At the PBE0-D3(BJ)//ωB97X-D3(BJ) level, gaseous B(CF3)2 (name: bis(trifluoromethyl)boron) (remark: not checked against measurements) shows a vertical ionization energy of 10.53 eV, an adiabatic IE with rearrangement upon ionization of 5.82 eV and an E(neutral) − E(anion) with both at the neutral equilibrium geometry of 1.76 eV.

According to rev-vdW-DF2//r2SCAN+rVV10, the reaction C-H* + RuO4 → C-(RuO4·H)* at a full inhibitor layer of (dimethylamino)dimethyl(octyl)silane (bound by SiMe2(nOct)(NMe2) + H* → SiC10H23* + C2H7N; 0.7 per nm²) on methylated a-SiO2 (SiOCH model) with 2.8 Si-CH3 and 1.4 OH per nm² (1.45 nm² surface unit cell) (remark: not checked against measurements; one patch of a glass that a learned potential made; the slab may have a lower form) has a ΔE, separated reactants → adsorbed products of -0.64 eV.

At the r2SCAN+rVV10 level, the band of the Si-H stretch of SiH bonded to three Si (4 modes per cell) at the reacting site before the step Si-H* + RuCp2 → Si-Ru(C5H5)* + CpH on (2×1)-reconstructed Si(100) surface with each dimer atom capped by a single H (1.2 nm² supercell) shows an average length of the stretching bonds of 1.493 Å and a longitudinal interatomic force constant (Cartesian IFC) of the bond of 16.1 eV/Å².

According to HSE06, the Zn(In) defect in IGZO (InGaZnO4) (P2/m) (Ga and Zn ordered in rows, charge 0, spin 1/2, on the In site with 6 O at a mean 2.19 Å, about C2h symmetry, nucleus: In with 6 O at 2.16 to 2.23 Å, 2.18 Å from the atom with the most spin, mean of 4 alike) has a CQ(¹¹⁵In) of 139 MHz, an EFG asymmetry parameter η of 0.49, a net spin within the atom's Voronoi cell of -0.001 electrons, a l = 0 projected spin population in the atom's PAW sphere of -0.002 electrons and a Np↑ − Np↓ in the atom's PAW sphere of -0.001 electrons.

At the HSE06 level, the Cr(Al) defect in α-alumina (charge 0, spin 3/2, about C3 symmetry, nucleus: Al with 6 O at 1.84 to 1.98 Å, 3.26 Å from the atom with the most spin, mean of 3 alike) shows a ²⁷Al CQ of 2.20 MHz, an EFG asymmetry parameter η of 0.58, a net spin within the atom's Voronoi cell of 0.002 electrons, a l = 0 projected spin population in the atom's PAW sphere of 0.001 electrons, a Np↑ − Np↓ in the atom's PAW sphere of 0.001 electrons and an integrated d spin density inside the atomic PAW sphere of 0.001 electrons.

According to ωB97M-V//ωB97X-D3(BJ), the gas-phase dissociation WOF4(OMe2) → WF4(OMe2) + O (remark: not checked against measurements) has a BDE(0 K) of 7.18 eV.

According to LAK, Heusler Pd2HfAl (Fm-3m) (DFT-r2SCAN optimised crystal structure) (remark: the lattice has imaginary phonons at 295 K in one or more functionals) has an areal ballistic conductance for transport normal to the (001) plane of 0.560 ×10¹⁵ S/m², an areal ballistic conductance for transport normal to the (110) plane of 0.635 ×10¹⁵ S/m² and an areal ballistic conductance for transport normal to the (111) plane of 0.682 ×10¹⁵ S/m².

At the r2SCAN+rVV10//rev-vdW-DF2 level, the bond scission of adsorbed CHCHCHCHC that gives CCHCHCHC* and H* on ruthenium (10-11) (remark: the same calculation in rev-vdW-DF2 missed its lab check) shows a reaction barrier measured from the adsorbed reactant of 0.41 eV.